| Compound | System | Method | Remark | Dielectric constant along b between fields of ±1 MV/cm | ΔPb at 1 MV/cm (stiffer polarity) [μC cm⁻²] | Wst (1 MV/cm, E ∥ b, stiffer sense) [J/cm³] | Induced dipole moment per unit volume at 1 MV/cm along the dielectrically softer sense of b [μC cm⁻²] | Stored energy density ∫E dP from 0 to 1 MV/cm along b, on the softer side of the P–E curve [J/cm³] |
|---|---|---|---|---|---|---|---|---|
| perovskite SrZrO3 supercell of 8 formula units with 1 Sr replaced by La and another 1 by Na | lowest-energy config. found, stress = 0, SG Pm, pseudocubic a ≤ b ≤ c, single domain, 0 K, const. strain | DFT (PBEsol) | not checked against measurements; the cell is polar, so this may be a frozen ferroelectric's response | 37.2 | 3.17 | 1.57 | 3.24 | 1.61 |